When the reaction Ru(C2H5)Cp(CO)2* → Ru(cyclo[CCHCHCHCH])(C2H5)(CO)2* + H* on Ru(10-11) is calculated with rev-vdW-DF2 (remark: this method puts whole depositions too far uphill; a ligand is bound by another atom than usual; a pose with a barely broken bond is lower), the reaction energy E_rxn, non-interacting separate adsorbates is -1.41 eV.